| Formula | Case | Method | Hirshfeld partial charge on the Pt atom of the first reactant [e] | d(N–N) of the reacting bond in the second reactant [Å] | N–N Mayer BO (reacting bond of reactant 2) | Hirshfeld stockholder charge on the N atom where the second reactant reacts [e] |
|---|---|---|---|---|---|---|
| gas-phase oxidative addition Pt(acac)2 + N2H4 → Pt(acac)2(NH2)2 | acac: acetylacetonate | ωB97X-D3(BJ) | 0.34 | 1.42 | 1.08 | -0.23 |